Computed values

Within r²SCAN with a full core hole, an O atom (neighbours Zn at 1.91 Å (which has 4 O), Zn at 1.93 Å (4 O), Zn at 1.96 Å (4 O); 3.11 Å from the defect) at an O vacancy (charge +2; the missing O was bonded to 2 In and 2 Zn; nearest metals Zn at 1.8 Å, In at 2.6 Å, Zn at 2.6 Å, In at 2.7 Å and In at 3.4 Å) in amorphous In-Ga-Zn oxide (In:Ga:Zn = 2:1:3) (1 eV broadening, energy scale calibrated to ZnO's measured peak) (remark: such values missed their lab check; a learned potential made the glass; includes a lasting rearrangement of the glass) is found to have an O K-edge XANES onset energy at σ = 0.25 Mb of 531.46 eV, an E_centroid (O K-edge XAS, 528–548 eV) of 538.51 eV, a photon energy of the 1st of 3 absorption maxima at the oxygen K edge of 533.3 eV, an energy position of oxygen K-edge XANES peak 2 of 3 of 536.0 eV and an E_peak (O K-edge absorption, peak 3 of 3) of 543.0 eV.